Simulation summary

When AuNbZn4 [P6/mmm] is calculated with r2SCAN, the stiffness matrix element C11 is 224 GPa, the stiffness matrix element C12 is 89.8 GPa, the stiffness matrix element C13 is 76.4 GPa, the stiffness matrix element C33 is 219 GPa and the stiffness matrix element C44 is 29.0 GPa. When HO3SeTl [P-1] is calculated with r2SCAN, the electric field gradient (EFG) Vzz at selenium nuclei is -38.1 ×10²¹ V/m² and the Se-site field-gradient asymmetry parameter is 0.45. When Hf4SnSiC2 [P-6m2] is calculated with r2SCAN, the number of electrons in occupied 5d states per Hf atom is 3.0, the number of electrons in occupied 5s states per Sn atom is 1.4, the occupied Sn 5s band centre relative to EF is -7.86 eV, the number of electrons in occupied 5p states per Sn atom is 2.7, the occupied Sn 5p band centre relative to EF is -3.42 eV and the number of electrons in occupied 3p states per Si atom is 2.8. When AuMg2Zn6 [C2/m] is calculated with r2SCAN, the plasma frequency ωp is 6.15 eV, the Fermi-surface rms average of vF is 10.1 ×10⁵ m/s, the bulk resistivity × electron mean free path is 14.1 ×10⁻¹⁶ Ω m², the min. plasma freq. is 5.68 eV, the maximum plasma energy ħω_p is 6.73 eV and the ρλ product along the best axis is 12.0 ×10⁻¹⁶ Ω m².